r2SCAN+rVV10 predicts that Cd3Al2P4 (C2/c) (remark: doubtful: it includes the strain energy of another functional's geometry) has an energy of formation of -0.27 eV per atom.

DFT (r2SCAN) predicts that MgHg4S3Te2 (R3m, no. 160) has an energy of formation of -0.33 eV per atom.

DFT-PBEsol predicts that GeNi6Ga (P4/mmm) has an energy of formation of -0.34 eV per atom.

hybrid DFT (HSE06) predicts that Mg2La2Sb2As (I4/mmm, no. 139) has an energy of formation of -0.97 eV per atom.

LAK predicts that Cs2In3I2Br3 (C2/m, no. 12) (remark: doubtful: it includes the strain energy of another functional's geometry) has an energy of formation of -1.35 eV per atom.

MACE-MPA-0 (machine-learned potential) gives Sr2NiAu (P63/mmc, no. 194) an energy of formation of -0.37 eV per atom.

r2SCAN+SOC predicts that Ca5PdAg4 (P4/mmm, no. 123) has an energy of formation of -0.36 eV per atom.

MS-B86bl gives CoRh (Pnma, no. 62) an energy of formation of 0.05 eV per atom.